Calculated properties

| crystal | symmetry | system | functional | remark | result | measured |
|---|---|---|---|---|---|---|
| PdAl₂S₄ | No. 87 | - | r²SCAN+rVV10 | - | density 3.39 g/cm³; energy above competing phases 62 meV/atom; cohesive energy 4.44 eV/atom | - |
| Li₂TeI₄ | No. 63 | - | r²SCAN+D4 | - | formation energy -0.72 eV/atom | - |
| Cs3Al2F9 | R3m | - | LDA | - | net magnetic moment 0.00 μB/atom | - |
| KBeP | No. 194 | - | r²SCAN | - | theoretical least direct gap 1.62 eV | - |
| CoNi₁₄In₇ | No. 38 | - | r²SCAN | - | volume 13.9 Å³/atom | - |
| CsNbCl₆ | No. 182 | - | PBE | - | formation energy -1.55 eV/atom | - |
| wurtzite GaAs | No. 186 | - | r²SCAN | - | density 5.28 g/cm³; energy above competing phases 11 meV/atom; cohesive energy 3.30 eV/atom | GaAs (F-43m): density 5.3169 g/cm³ (single crystal, 298 K); GaAs (zincblende, F-43m): cohesive energy 155 kcal/mol |
| CsCoO2 | C2/c | - | r²SCAN+U | - | density 5.14 g/cm³; energy above competing phases 31 meV/atom | - |
| NaLi₂MoF₆ | No. 146 | - | r²SCAN+U | - | volume 11.4 Å³/atom | - |
| CsN3 | R-3m | - | r²SCAN+rVV10 | - | net magnetic moment 0.00 μB/atom | - |
| Hg3Mn2Te2Cl6 | P-3m1 | - | r²SCAN+rVV10 | - | volume 28.3 Å³/atom | - |
| Na2TiO3 | C2/c | - | HSE06 | - | theoretical band gap 5.47 eV | - |
| PdCuSn | No. 194 | - | r²SCAN | - | net magnetic moment 0.00 μB/atom | - |
| NaRu₂O₄ | No. 62 | - | r²SCAN | - | volume 10.6 Å³/atom | - |
| B₄CO₄ | No. 36 | - | r²SCAN | - | formation energy -1.82 eV/atom | - |
| EuLuO2(OH)2 | P21/m | - | PBEsol | - | energy to lift an f electron into the empty bands, in the Hubbard-I limit 7.9 eV | - |
| Cs₄TeCl₂ | No. 123 | - | HSE06 | - | theoretical least direct gap 2.65 eV | - |
| Ba₆Fe₃Ge₅Po₅ | No. 166 | - | r²SCAN | - | formation energy -1.07 eV/atom | - |
| (111)-oriented B2 LaZn surface | - | - | r²SCAN | - | surface energy 0.98 J/m2 | - |
| Mg₂ZnNi₃O₆ | No. 12 | transition: Curie | r²SCAN fit to orders | - | Curie-Weiss temperature by the fit to orders -454 K; magnon bandwidth by the fit to orders 194 meV; spin-wave stiffness by the fit to orders 680 meV Å² | - |
| TaTeSe | No. 160 | - | optB86b-vdW | - | volume 24.3 Å³/atom | - |
| CsIO₃ | No. 160 | - | r²SCAN0 | - | net magnetic moment 0.00 μB/atom | - |
| LaSbO₄ | No. 13 | - | r²SCAN | - | shear modulus 62 GPa; Young's modulus 160 GPa | - |
| Pb₃PdO₄ | No. 107 | - | HSE06+D3 | - | formation energy -0.84 eV/atom | - |
| Ca₁₃Zn₆ | No. 204 | no spin | r²SCAN | - | density 2.42 g/cm³; cohesive energy 2.01 eV/atom; states at Fermi level 0.76 per eV per atom | - |
| Co₂OCl₂ | No. 119 | - | r²SCAN+rVV10 | - | largest atomic moment 2.29 μB; magnetisation 0.00 T; lead of parallel spins over the best other order -109 meV per magnetic atom | - |
| Sr2TmNbO6 | Imm2 | - | HSE06 | 4f moments left out | net magnetic moment 0.00 μB/atom | - |
| Li₂BeB₂O₅ | No. 5 | - | HSE06 | - | theoretical band gap 8.89 eV | - |
| K₃AsTe₄ | No. 62 | - | r²SCAN+rVV10 | - | volume 38.5 Å³/atom | - |
| Rb₃(OH)₃·2H₂O | No. 6 | - | r²SCAN | - | density 3.01 g/cm³; energy above competing phases 10 meV/atom; cohesive energy 3.49 eV/atom | - |
| Hf₂VAl₃ | No. 194 | - | r²SCAN | - | net magnetic moment 0.34 μB/atom | - |
| Ni2Mn3F10 | C2/m | - | r²SCAN+U | - | volume 12.1 Å³/atom | - |